Crystal, Space group, Case, Functional, Surface energy γ [J/m^2]
tetragonal Sc15Zr21B4C36, "P4/mmm, tetragonal", (0 0 1) face, r2SCAN, 1.46
monoclinic NiPt3Si4, "Pm, monoclinic", "(2 1 0) face, spin polarisation off", r2SCAN, 1.47
C54 TiGe2, -, (0 1 1) face, r2SCAN, 1.43
monoclinic Al17P18H3, "Cm, monoclinic", (3 0 -1) face, r2SCAN, 0.86